R-3 BaSnF6(11-20) on Fd-3m Si(111), fit 2 / r2SCAN+rVV10 with HSE06 band edges / ΔE$_v$ (BaSnF$_6$ relative to Si) -5.94 eV / ΔE$_c$ (BaSnF$_6$ relative to Si) 0.695 eV